Calculated properties

As2 C1 O5 (P1, #1) by r2SCAN+rVV10 shifted to the HSE06 gap => direct-transition absorption onset at α = 1 × 10⁴ cm⁻¹ 5.44 eV, calculated optical absorption onset relative to E_g 0.07 eV, direct-transition absorption onset at α = 10 × 10⁴ cm⁻¹ 6.06 eV, optical absorption coefficient for vertical transitions at a wavelength of 589 nm 0.00 per μm, photovoltaic efficiency limit of a 0.5 μm film from direct optical transitions 0.0 %
Ca3Sn2S7 (Ima2) by r2SCAN+rVV10 shifted to the HSE06 gap => direct-transition absorption onset at α = 1 × 10⁴ cm⁻¹ 3.22 eV, calculated optical absorption onset relative to E_g 0.09 eV, direct-transition absorption onset at α = 10 × 10⁴ cm⁻¹ 3.34 eV, optical absorption coefficient for vertical transitions at a wavelength of 589 nm 0.00 per μm, photovoltaic efficiency limit of a 0.5 μm film from direct optical transitions 2.8 %
Ce3 Na4 Pu1 S8 (R3̄m, #166) by r2SCAN shifted to the HSE06 gap => direct-transition absorption onset at α = 1 × 10⁴ cm⁻¹ 2.78 eV, calculated optical absorption onset relative to E_g 0.00 eV, direct-transition absorption onset at α = 10 × 10⁴ cm⁻¹ 4.84 eV, optical absorption coefficient for vertical transitions at a wavelength of 589 nm 0.00 per μm, photovoltaic efficiency limit of a 0.5 μm film from direct optical transitions 4.5 %
LiZn2F5 (Cmcm) by r2SCAN shifted to the HSE06 gap => direct-transition absorption onset at α = 1 × 10⁴ cm⁻¹ 7.71 eV, calculated optical absorption onset relative to E_g 1.12 eV, direct-transition absorption onset at α = 10 × 10⁴ cm⁻¹ 8.17 eV, optical absorption coefficient for vertical transitions at a wavelength of 589 nm 0.00 per μm, photovoltaic efficiency limit of a 0.5 μm film from direct optical transitions 0.0 %
ordered K₀.₅Na₁.₅SeO₃ (P3̄, #147) by r2SCAN shifted to the HSE06 gap => direct-transition absorption onset at α = 1 × 10⁴ cm⁻¹ 5.82 eV, calculated optical absorption onset relative to E_g 0.28 eV, direct-transition absorption onset at α = 10 × 10⁴ cm⁻¹ 6.00 eV, optical absorption coefficient for vertical transitions at a wavelength of 589 nm 0.00 per μm, photovoltaic efficiency limit of a 0.5 μm film from direct optical transitions 0.0 %
At1 H8 N4 P1 (P4/nbm, #125) by r2SCAN shifted to the HSE06 gap+SOC => direct-transition absorption onset at α = 1 × 10⁴ cm⁻¹ 3.96 eV, calculated optical absorption onset relative to E_g 0.09 eV, direct-transition absorption onset at α = 10 × 10⁴ cm⁻¹ 5.14 eV, optical absorption coefficient for vertical transitions at a wavelength of 589 nm 0.00 per μm, photovoltaic efficiency limit of a 0.5 μm film from direct optical transitions 0.1 %
C₅H₁₂CuN₂O₄ (P1̄, #2) by r2SCAN+rVV10 shifted to the HSE06 gap => direct-transition absorption onset at α = 1 × 10⁴ cm⁻¹ 3.97 eV, calculated optical absorption onset relative to E_g 0.01 eV, direct-transition absorption onset at α = 10 × 10⁴ cm⁻¹ 3.97 eV, optical absorption coefficient for vertical transitions at a wavelength of 589 nm 0.00 per μm, photovoltaic efficiency limit of a 0.5 μm film from direct optical transitions 0.0 %
At1 H1 Li2 O1 (Pnma, #62) by r2SCAN shifted to the HSE06 gap+SOC => direct-transition absorption onset at α = 1 × 10⁴ cm⁻¹ 3.61 eV, calculated optical absorption onset relative to E_g 0.05 eV, direct-transition absorption onset at α = 10 × 10⁴ cm⁻¹ 4.57 eV, optical absorption coefficient for vertical transitions at a wavelength of 589 nm 0.00 per μm, photovoltaic efficiency limit of a 0.5 μm film from direct optical transitions 0.9 %
CuC₁₀N₂H₈Cl₄ (P1̄, #2) by r2SCAN+rVV10 shifted to the HSE06 gap => direct-transition absorption onset at α = 1 × 10⁴ cm⁻¹ 3.48 eV, calculated optical absorption onset relative to E_g 0.01 eV, direct-transition absorption onset at α = 10 × 10⁴ cm⁻¹ 5.05 eV, optical absorption coefficient for vertical transitions at a wavelength of 589 nm 0.00 per μm, photovoltaic efficiency limit of a 0.5 μm film from direct optical transitions 0.6 %
ordered Hf₀.₇₅Ti₀.₂₅O₂ (I4̄2m, #121) by r2SCAN shifted to the HSE06 gap => direct-transition absorption onset at α = 1 × 10⁴ cm⁻¹ 5.39 eV, calculated optical absorption onset relative to E_g 0.23 eV, direct-transition absorption onset at α = 10 × 10⁴ cm⁻¹ 5.51 eV, optical absorption coefficient for vertical transitions at a wavelength of 589 nm 0.00 per μm, photovoltaic efficiency limit of a 0.5 μm film from direct optical transitions 0.0 %
C₂₂H₂₂Ag₂N₈O₆S₂ (P1̄, #2) by r2SCAN+rVV10 shifted to the HSE06 gap => direct-transition absorption onset at α = 1 × 10⁴ cm⁻¹ 3.76 eV, calculated optical absorption onset relative to E_g 0.01 eV, direct-transition absorption onset at α = 10 × 10⁴ cm⁻¹ 3.77 eV, optical absorption coefficient for vertical transitions at a wavelength of 589 nm 0.00 per μm, photovoltaic efficiency limit of a 0.5 μm film from direct optical transitions 0.4 %
C₁₀H₇F₃N₂O₂ (P2₁, #4) by r2SCAN+rVV10 shifted to the HSE06 gap => direct-transition absorption onset at α = 1 × 10⁴ cm⁻¹ 4.08 eV, calculated optical absorption onset relative to E_g 0.21 eV, direct-transition absorption onset at α = 10 × 10⁴ cm⁻¹ 5.84 eV, optical absorption coefficient for vertical transitions at a wavelength of 589 nm 0.00 per μm, photovoltaic efficiency limit of a 0.5 μm film from direct optical transitions 0.0 %
Ca1 O9 Ra3 Ta2 (P3̄m1, #164) by r2SCAN shifted to the HSE06 gap => direct-transition absorption onset at α = 1 × 10⁴ cm⁻¹ 5.15 eV, calculated optical absorption onset relative to E_g 0.25 eV, direct-transition absorption onset at α = 10 × 10⁴ cm⁻¹ 5.43 eV, optical absorption coefficient for vertical transitions at a wavelength of 589 nm 0.00 per μm, photovoltaic efficiency limit of a 0.5 μm film from direct optical transitions 0.0 %
Ba1 Br5 Y1 (C2/c, #15) by r2SCAN+rVV10 shifted to the HSE06 gap => direct-transition absorption onset at α = 1 × 10⁴ cm⁻¹ 4.73 eV, calculated optical absorption onset relative to E_g 0.13 eV, direct-transition absorption onset at α = 10 × 10⁴ cm⁻¹ 4.86 eV, optical absorption coefficient for vertical transitions at a wavelength of 589 nm 0.00 per μm, photovoltaic efficiency limit of a 0.5 μm film from direct optical transitions 0.0 %
Ag2 Cl8 Pb1 Zr1 (P1̄, #2) by r2SCAN+rVV10 shifted to the HSE06 gap => direct-transition absorption onset at α = 1 × 10⁴ cm⁻¹ 3.17 eV, calculated optical absorption onset relative to E_g 0.01 eV, direct-transition absorption onset at α = 10 × 10⁴ cm⁻¹ 3.88 eV, optical absorption coefficient for vertical transitions at a wavelength of 589 nm 0.00 per μm, photovoltaic efficiency limit of a 0.5 μm film from direct optical transitions 2.9 %
Br8 Fe1 Na3 Tl3 (C2/m, #12) by r2SCAN+U+rVV10 shifted to the HSE06 gap => direct-transition absorption onset at α = 1 × 10⁴ cm⁻¹ 3.94 eV, calculated optical absorption onset relative to E_g 0.43 eV, direct-transition absorption onset at α = 10 × 10⁴ cm⁻¹ 4.78 eV, optical absorption coefficient for vertical transitions at a wavelength of 589 nm 0.00 per μm, photovoltaic efficiency limit of a 0.5 μm film from direct optical transitions 0.2 %
K2HgSiS4 (C2) by r2SCAN+rVV10 shifted to the HSE06 gap => direct-transition absorption onset at α = 1 × 10⁴ cm⁻¹ 3.74 eV, calculated optical absorption onset relative to E_g 0.51 eV, direct-transition absorption onset at α = 10 × 10⁴ cm⁻¹ 4.09 eV, optical absorption coefficient for vertical transitions at a wavelength of 589 nm 0.00 per μm, photovoltaic efficiency limit of a 0.5 μm film from direct optical transitions 0.4 %
Cr2 O8 Rb1 Tl1 (P3̄, #147) by r2SCAN shifted to the HSE06 gap => direct-transition absorption onset at α = 1 × 10⁴ cm⁻¹ 3.59 eV, calculated optical absorption onset relative to E_g 0.13 eV, direct-transition absorption onset at α = 10 × 10⁴ cm⁻¹ 3.72 eV, optical absorption coefficient for vertical transitions at a wavelength of 589 nm 0.00 per μm, photovoltaic efficiency limit of a 0.5 μm film from direct optical transitions 0.9 %
Be1 Cl2 H12 N4 (Pna2₁, #33) by r2SCAN+rVV10 shifted to the HSE06 gap => direct-transition absorption onset at α = 1 × 10⁴ cm⁻¹ 6.34 eV, calculated optical absorption onset relative to E_g 0.02 eV, direct-transition absorption onset at α = 10 × 10⁴ cm⁻¹ 7.00 eV, optical absorption coefficient for vertical transitions at a wavelength of 589 nm 0.00 per μm, photovoltaic efficiency limit of a 0.5 μm film from direct optical transitions 0.0 %
K3CuP2S7 (P21/c) by r2SCAN+rVV10 shifted to the HSE06 gap => direct-transition absorption onset at α = 1 × 10⁴ cm⁻¹ 3.56 eV, calculated optical absorption onset relative to E_g 0.13 eV, direct-transition absorption onset at α = 10 × 10⁴ cm⁻¹ 3.83 eV, optical absorption coefficient for vertical transitions at a wavelength of 589 nm 0.00 per μm, photovoltaic efficiency limit of a 0.5 μm film from direct optical transitions 1.0 %
Bi₂Ti₂O₇ (bismuth pyrotitanate) (C2/m, #12) by r2SCAN shifted to the HSE06 gap+SOC => direct-transition absorption onset at α = 1 × 10⁴ cm⁻¹ 3.81 eV, calculated optical absorption onset relative to E_g 0.36 eV, direct-transition absorption onset at α = 10 × 10⁴ cm⁻¹ 4.10 eV, optical absorption coefficient for vertical transitions at a wavelength of 589 nm 0.00 per μm, photovoltaic efficiency limit of a 0.5 μm film from direct optical transitions 0.4 %
Cd1 F6 Rb1 Rh1 (Imma, #74) by r2SCAN shifted to the HSE06 gap => direct-transition absorption onset at α = 1 × 10⁴ cm⁻¹ 3.60 eV, calculated optical absorption onset relative to E_g 0.19 eV, direct-transition absorption onset at α = 10 × 10⁴ cm⁻¹ 3.92 eV, optical absorption coefficient for vertical transitions at a wavelength of 589 nm 0.00 per μm, photovoltaic efficiency limit of a 0.5 μm film from direct optical transitions 0.8 %
AgVF6 (R-3m) by r2SCAN shifted to the HSE06 gap => direct-transition absorption onset at α = 1 × 10⁴ cm⁻¹ 3.01 eV, calculated optical absorption onset relative to E_g 0.01 eV, direct-transition absorption onset at α = 10 × 10⁴ cm⁻¹ 3.07 eV, optical absorption coefficient for vertical transitions at a wavelength of 589 nm 0.00 per μm, photovoltaic efficiency limit of a 0.5 μm film from direct optical transitions 4.1 %
C₁₂H₁₂F₃NO₃S (P1, #1) by r2SCAN+rVV10 shifted to the HSE06 gap => direct-transition absorption onset at α = 1 × 10⁴ cm⁻¹ 5.02 eV, calculated optical absorption onset relative to E_g 0.00 eV, direct-transition absorption onset at α = 10 × 10⁴ cm⁻¹ 5.02 eV, optical absorption coefficient for vertical transitions at a wavelength of 589 nm 0.00 per μm, photovoltaic efficiency limit of a 0.5 μm film from direct optical transitions 0.0 %
C₈H₅LiO₄ (P2₁/c, #14) by r2SCAN+rVV10 shifted to the HSE06 gap => direct-transition absorption onset at α = 1 × 10⁴ cm⁻¹ 4.36 eV, calculated optical absorption onset relative to E_g 0.13 eV, direct-transition absorption onset at α = 10 × 10⁴ cm⁻¹ 4.48 eV, optical absorption coefficient for vertical transitions at a wavelength of 589 nm 0.00 per μm, photovoltaic efficiency limit of a 0.5 μm film from direct optical transitions 0.0 %
TlInCr₂O₈·2H₂O (C2/m, #12) by r2SCAN shifted to the HSE06 gap => direct-transition absorption onset at α = 1 × 10⁴ cm⁻¹ 3.34 eV, calculated optical absorption onset relative to E_g 0.06 eV, direct-transition absorption onset at α = 10 × 10⁴ cm⁻¹ 3.43 eV, optical absorption coefficient for vertical transitions at a wavelength of 589 nm 0.00 per μm, photovoltaic efficiency limit of a 0.5 μm film from direct optical transitions 2.0 %
Cd2 Ge1 I6 (R3̄m, #166) by r2SCAN+rVV10 shifted to the HSE06 gap => direct-transition absorption onset at α = 1 × 10⁴ cm⁻¹ 3.02 eV, calculated optical absorption onset relative to E_g 0.35 eV, direct-transition absorption onset at α = 10 × 10⁴ cm⁻¹ 3.29 eV, optical absorption coefficient for vertical transitions at a wavelength of 589 nm 0.00 per μm, photovoltaic efficiency limit of a 0.5 μm film from direct optical transitions 3.8 %
In1 K2 Li1 Mo3 O12 (P2₁, #4) by r2SCAN shifted to the HSE06 gap => direct-transition absorption onset at α = 1 × 10⁴ cm⁻¹ 5.38 eV, calculated optical absorption onset relative to E_g 0.08 eV, direct-transition absorption onset at α = 10 × 10⁴ cm⁻¹ 5.67 eV, optical absorption coefficient for vertical transitions at a wavelength of 589 nm 0.00 per μm, photovoltaic efficiency limit of a 0.5 μm film from direct optical transitions 0.0 %
NpCl3 (P63/m) by r2SCAN+rVV10 shifted to the HSE06 gap => direct-transition absorption onset at α = 1 × 10⁴ cm⁻¹ 3.77 eV, calculated optical absorption onset relative to E_g 0.03 eV, direct-transition absorption onset at α = 10 × 10⁴ cm⁻¹ 5.51 eV, optical absorption coefficient for vertical transitions at a wavelength of 589 nm 0.00 per μm, photovoltaic efficiency limit of a 0.5 μm film from direct optical transitions 0.3 %
F6 Ir1 La1 (P3̄1c, #163) by r2SCAN shifted to the HSE06 gap+SOC => direct-transition absorption onset at α = 1 × 10⁴ cm⁻¹ 4.32 eV, calculated optical absorption onset relative to E_g 0.01 eV, direct-transition absorption onset at α = 10 × 10⁴ cm⁻¹ 7.29 eV, optical absorption coefficient for vertical transitions at a wavelength of 589 nm 0.00 per μm, photovoltaic efficiency limit of a 0.5 μm film from direct optical transitions 0.0 %
Bi14 O24 Se1 (P1, #1) by r2SCAN shifted to the HSE06 gap+SOC => direct-transition absorption onset at α = 1 × 10⁴ cm⁻¹ 3.61 eV, calculated optical absorption onset relative to E_g 0.11 eV, direct-transition absorption onset at α = 10 × 10⁴ cm⁻¹ 3.91 eV, optical absorption coefficient for vertical transitions at a wavelength of 589 nm 0.00 per μm, photovoltaic efficiency limit of a 0.5 μm film from direct optical transitions 0.9 %
C9H6DyN3O7 (P-1) by r2SCAN+rVV10 shifted to the HSE06 gap (remark: 4f levels left out) => direct-transition absorption onset at α = 1 × 10⁴ cm⁻¹ 3.26 eV, calculated optical absorption onset relative to E_g 0.02 eV, direct-transition absorption onset at α = 10 × 10⁴ cm⁻¹ 3.39 eV, optical absorption coefficient for vertical transitions at a wavelength of 589 nm 0.00 per μm, photovoltaic efficiency limit of a 0.5 μm film from direct optical transitions 2.5 %